Within r2SCAN on HSE06 geometries, the Fe–Li complex (Fe_Ga–Li_Ga) in gallium(III) nitride (charge +1, spin 3, about Cs symmetry, nucleus: Ga with 4 N at 1.93 to 1.96 Å, 3.2 Å from the atom with the most spin, mean of 2 alike, the higher in isotropic coupling's size of 2 such) (remark: may be spin-contaminated) is found to have a quadrupole coupling eQVzz/h of ⁶⁹Ga of 9.87 MHz and a net spin on the atom (in its Voronoi cell) of 0.019 electrons.